First-principles data

crystal; symmetry; method; result
In3GaSb3N; Pm; GGA-PBEsol; "average distance from N to its 4 nearest neighbors 2.208 Å; average distance from Sb to its 4 nearest neighbors 2.777 Å"
In2Ga2AsN3; Pm; GGA-PBEsol; "average distance from N to its 4 nearest neighbors 2.109 Å; average distance from As to its 4 nearest neighbors 2.444 Å"